{"formula": "orthorhombic perovskite BaPbO3", "xc": "HSE06+SOC", "intrinsic c-axis conductivity normalised by the relaxation time τ at room temperature [×10¹⁸ per Ω m s]": 0.00026, "intrinsic c-axis conductivity normalised by the relaxation time τ at 600 K [×10¹⁸ per Ω m s]": 0.075, "intrinsic c-axis conductivity normalised by the relaxation time τ at 900 K [×10¹⁸ per Ω m s]": 0.61}
{"formula": "HfPdPtCu", "sg": "I-4m2, #119", "xc": "r2SCAN", "electric field gradient Vzz at Pt [×10²¹ V/m²]": 3.59, "Pt-site field-gradient asymmetry parameter": 0.00}
{"formula": "LaIrCuGa5", "sg": "Imm2, #44", "case": "193Ir Mössbauer spectroscopy", "xc": "r2SCAN", "ΔEQ(Ir) [mm/s]": -0.61, "electric field gradient Vzz at Ir [×10²¹ V/m²]": -3.93, "Ir-site field-gradient asymmetry parameter": 0.05}
{"formula": "amorphous Sr0.8Hf0.2O1.2/GaN stack", "xc": "r2SCAN with hybrid band edges", "remark": "a learned potential made the glass; this method missed its lab check", "valence band offset (barrier for holes) [eV]": 0.157}
{"formula": "P3121 GeO2(10-10) on P63/mmc BaNiO3(10-10)", "xc": "r2SCAN+rVV10", "W_sep [J m⁻²]": 1.03, "shortest film–substrate distance [angstrom]": 1.83, "dipole potential step across the interface [eV]": 3.86}
{"formula": "BaAl2O(BO3)2", "sg": "R32, #155", "case": "La at the Ba position (La(Ba)), Δμ at the growth limit of lowest defect ΔHf", "xc": "r2SCAN with HSE06 band edges", "remark": "further charges may be stable", "formation energy (charge +1, Fermi level at VBM) [eV]": -2.74}
{"formula": "Ba2AuIn4Ge3", "sg": "P-4m2, #115", "case": "197Au Mössbauer spectroscopy", "xc": "r2SCAN", "ΔEQ(Au) [mm/s]": -1.68, "electric field gradient Vzz at Au [×10²¹ V/m²]": -15.8, "Au-site field-gradient asymmetry parameter": 0.00}
{"formula": "AgCrP2S6", "sg": "P2/c, #13", "xc": "r2SCAN+SOC", "Cr orbital magnetic moment (spin quantization axis along b) [μB]": -0.014, "Cr orbital magnetic moment (spin quantization axis along [1 0 0.22]) [μB]": -0.015}
{"formula": "Rb2HgHfI6", "sg": "R-3", "xc": "r2SCAN+rVV10", "electric field gradient Vzz at Hg [×10²¹ V/m²]": 7.99, "Hg-site field-gradient asymmetry parameter": 0.00}
{"formula": "Zr2OsPdSb2", "sg": "I-42d, #122", "xc": "r2SCAN", "magnitude of the Os quadrupole coupling constant [MHz]": 25.8, "max. NQR freq. (Os) [MHz]": 12.9}
{"formula": "Pd8Au2As", "sg": "P4/mmm, #123", "case": "197Au Mössbauer spectroscopy", "xc": "r2SCAN", "ΔEQ(Au) [mm/s]": 0.12}
{"formula": "Pt(001) on Si3N4(10−10) (α-silicon nitride structure)", "xc": "r2SCAN+rVV10 with HSE06 band edges", "electron Schottky barrier [eV]": 4.52}
{"formula": "berlinite (AlPO4)", "sg": "P3_121, #152", "case": "T = 600 K", "xc": "r2SCAN", "percentage contribution of four-phonon processes to the scattering of heat-carrying phonons": 9, "percentage contribution of tunneling to thermal conductivity": 25}
{"formula": "Bi6HfO8(PO4)2", "sg": "C2, #5", "case": "interstitial O (O(i)), Δμ at the growth limit of lowest defect ΔHf", "xc": "r2SCAN with HSE06 band edges", "formation energy (charge +2, Fermi level at VBM) [eV]": 0.74}
{"formula": "FeCo6", "sg": "R-3m", "xc": "r2SCAN+SOC", "MAE/V [MJ/m³]": -0.056, "MAE [meV per magnetic atom]": -0.0039}
{"formula": "Mg2RhIrO8", "sg": "Cmmm, #65", "xc": "r2SCAN", "rms vibrational amplitude of Mg in the a direction at 298 K [angstrom]": 0.077, "root-mean-square displacement of magnesium atoms along b at 298 K [angstrom]": 0.074, "root mean square atomic displacement (Mg, ∥ c, 298 K) [angstrom]": 0.067, "rms vibrational amplitude of Rh in the a direction at 298 K [angstrom]": 0.054, "root-mean-square displacement of rhodium atoms along b at 298 K [angstrom]": 0.058, "root mean square atomic displacement (Rh, ∥ c, 298 K) [angstrom]": 0.053}
{"formula": "KCu2(SO4)2(OH)2", "sg": "C2/m", "xc": "r2SCAN", "energy above hull (E_hull) [meV atom⁻¹]": 32, "E_coh per atom [eV atom⁻¹]": 4.10}
{"formula": "Er on GaN(10-10)", "xc": "r2SCAN", "areal energy density of the interface [J m⁻²]": -2.77}
{"formula": "AuGa4Se7", "sg": "Pmn2_1, #31", "xc": "r2SCAN+rVV10", "electric field gradient Vzz at Au [×10²¹ V/m²]": 34.7, "Au-site field-gradient asymmetry parameter": 0.67, "magnitude of the Au quadrupole coupling constant [MHz]": 459, "max. NQR freq. (Au) [MHz]": 246}
{"formula": "MoAl5", "sg": "P6_322, #182", "case": "holes in the valence band", "xc": "HSE06+SOC", "maximum power factor divided by relaxation time at 600 K [×10¹⁰ W/(m K² s)]": 0.77, "maximum power factor divided by relaxation time at 900 K [×10¹⁰ W/(m K² s)]": 0.94}
{"formula": "Li8Ta2O9", "sg": "P-1", "case": "W on Ta's site, site 2i at 0.24 0.13 0.64", "xc": "r2SCAN with HSE06 band edges", "E_ZPL (hole capture, initial charge 0) [eV]": 4.30}
{"formula": "Ba3In2O6", "sg": "I4/mmm, #139", "case": "H interstitial (H(i)), Δμ at the growth limit of lowest defect ΔHf", "xc": "r2SCAN with HSE06 band edges", "formation energy (charge +1, Fermi level at VBM) [eV]": -1.08}
{"formula": "EuCO3", "sg": "Pnma", "xc": "r2SCAN+U", "T_Curie [K]": 3.0, "mean-field critical temperature [K]": 4.1, "Curie–Weiss temperature [K]": 4.1, "magnon bandwidth [meV]": 0.49, "magnon stiffness [meV Å²]": 0.92, "exchange stiffness parameter [pJ/m]": 0.04}
{"formula": "AuIn3Sn", "sg": "C2/m, #12", "case": "197Au Mössbauer spectroscopy", "xc": "r2SCAN", "ΔEQ(Au) [mm/s]": 0.38, "electric field gradient Vzz at Au [×10²¹ V/m²]": 3.58, "Au-site field-gradient asymmetry parameter": 0.20}
{"formula": "MnPdAuZn", "sg": "I-4m2", "xc": "r2SCAN+SOC", "manganese orbital moment m_orb for S ∥ c [μB]": 0.014, "palladium orbital moment m_orb for S ∥ c [μB]": 0.018, "m_orb(Mn) for M ∥ a [μB]": 0.006, "m_orb(Pd) for M ∥ a [μB]": 0.011}
{"formula": "Sn(100) on SiO2(001) (α-cristobalite structure)", "xc": "r2SCAN+rVV10 with HSE06 band edges", "electron Schottky barrier [eV]": 1.91}
{"formula": "Ag2Co2F7", "sg": "I41/amd", "xc": "r2SCAN", "antiferromagnetic transition temperature [K]": 21, "mean-field critical temperature [K]": 39, "Curie–Weiss temperature [K]": -36, "magnon bandwidth [meV]": 10, "maximum magnon velocity v_max [km s⁻¹]": 3.2, "lowest magnon propagation speed [km s⁻¹]": 2.0}
{"formula": "BaBi2O4", "sg": "C2/m, #12", "case": "La at the Ba position (La(Ba))", "xc": "r2SCAN+rVV10 with HSE06 band edges", "remark": "further charges may be stable", "charge-state transition level (+/0) referenced to the VBM [eV]": 3.69, "charge-state transition level (+/0) under the CBM [eV]": 0.02}
{"formula": "W2MoTe4Se2", "sg": "P3m1, #156", "case": "conduction-band electrons", "xc": "HSE06+SOC", "(S²σ/τ)_max at T = 900 K subject to abs(S) ≥ 100 μV/K [×10¹⁰ W/(m K² s)]": 14}
{"formula": "ZnInGaO4", "sg": "R3m, #160", "case": "Ti at the Zn position (Ti(Zn))", "xc": "DD-RSH-CAM", "remark": "further charges may be stable; this method failed its lab check on such levels", "charge-state transition level (2+/+) under the CBM [eV]": 0.36}
{"formula": "PbI2/ZrSe3 van der Waals heterostructure", "xc": "r2SCAN+rVV10", "interlayer dipole step [eV]": -0.016}
{"formula": "Hf2RhAu", "sg": "C2/m, #12", "xc": "r2SCAN", "electric field gradient Vzz at Au [×10²¹ V/m²]": 32.1, "Au-site field-gradient asymmetry parameter": 0.38, "magnitude of the Au quadrupole coupling constant [MHz]": 425, "max. NQR freq. (Au) [MHz]": 218}